{"formula": "adsorbed cyclo[C(C(CH3)2)CHCHC(CH3)CHCH] on the Ru(10-11) surface", "xc": "r²SCAN+rVV10//rev-vdW-DF2", "remark": "the same calculation in rev-vdW-DF2 missed its lab check", "formation energy w.r.t. CH4(g) + H2(g) [eV]": 6.56}